Simulation summary

With r2SCAN+rVV10, we obtain for one Cr atom on free-standing graphene with a four-atom hole (one C and its three neighbours) whose 6 rim atoms each carry one H (at the transition state for passing through) (remark: a lower path may be missing) a shortest chromium–hydrogen distance of 2.03 Å.